At the transition-state theory on ωB97M-V//r²SCAN+rVV10 level, the reaction [C2H3O2]* + Hf(NO3)4 → NO3* + [C2H3O2]Hf(NO3)3* at a full inhibitor layer of acetic acid (bound by AcOH + OH* → C2H3O2* + H2O; 6.7 per nm²), less one molecule per cell, on amorphous HfO$_{2}$ with 6.7 OH per 100 Å² of surface (10 Pa gas pressure, 1.19 nm² cell) (remark: not checked against measurements; from a constrained structure, not a true saddle; one patch of a glass that a learned potential made; the product can fall back, so it assumes a further step that takes 1 s; with estimated vibrations) shows a lg(r$_{net}$ / s⁻¹) per site, competing pathways excluded, T = 150 °C of -10.3, a lg(r$_{net}$ / s⁻¹) per site, competing pathways excluded, T = 250 °C of -9.2 and a lg(r$_{net}$ / s⁻¹) per site, competing pathways excluded, T = 350 °C of -10.3.

According to transition-state theory on rev-vdW-DF2//r²SCAN+rVV10, the reaction HfCp(NMe2)3 → Hf(C5H5)(NMe2)2* + NMe2* (HfCp(NMe2)3 = (cyclopentadienyl)tris(dimethylamido)hafnium) at a full inhibitor layer of butanethiol (bound by BuSH → C4H9S* + ½ H2; 6.1 per nm²), less one molecule per cell, on bare W(110) (1.48 nm² cell, gas at 10 Pa) (remark: not checked against measurements; from a constrained structure, not a true saddle; the final products' energy is unknown; the reference layer relaxed to a lower form; with estimated vibrations) has a lg(r$_{net}$ / s⁻¹) per site, competing pathways excluded, T = 150 °C of -75.1, a lg(r$_{net}$ / s⁻¹) per site, competing pathways excluded, T = 250 °C of -62.1 and a lg(r$_{net}$ / s⁻¹) per site, competing pathways excluded, T = 350 °C of -53.3.

According to transition-state theory on rev-vdW-DF2//r²SCAN+rVV10, the reaction Hf(NMe2)4 → Hf(NMe2)3* + NMe2* (Hf(NMe2)4 = tetrakis(dimethylamido)hafnium) at a full inhibitor layer of (dimethylamino)dimethyl(octyl)silane (bound by SiMe2(nOct)(NMe2) → SiC12H28N* + ½ H2; 1.9 per nm²) on clean Ru(0001) surface (10 Pa gas pressure, 1.57 nm² cell) (remark: not checked against measurements; from a constrained structure, not a true saddle; the final products' energy is unknown; the inhibitors move aside, over an unknown barrier; with estimated vibrations) has a lg(r$_{net}$ / s⁻¹) per site, competing pathways excluded, T = 350 °C of -22.2.

According to transition-state theory on rev-vdW-DF2//r²SCAN+rVV10, the reaction [C4H9S]* + Ta(NtBu)(NMe2)3 → NMe2* + [C4H9S]Ta(NtBu)(NMe2)2 (Ta(NtBu)(NMe2)3 = (tert-butylimido)tris(dimethylamido)tantalum) at a full inhibitor layer of butanethiol (bound by BuSH → C4H9S* + ½ H2; 5.9 per nm²), less one molecule per cell, on clean Mo(110) surface (10 Pa gas pressure, 1.54 nm² cell) (remark: not checked against measurements; a structure isn't fully relaxed; a surface atom is drawn up, over an unknown barrier; from a constrained structure, not a true saddle; its electronic state is in doubt; the final products' energy is unknown; with estimated vibrations) has a lg(r$_{net}$ / s⁻¹) per site, competing pathways excluded, T = 150 °C of -79.3, a lg(r$_{net}$ / s⁻¹) per site, competing pathways excluded, T = 250 °C of -65.3 and a lg(r$_{net}$ / s⁻¹) per site, competing pathways excluded, T = 350 °C of -55.8.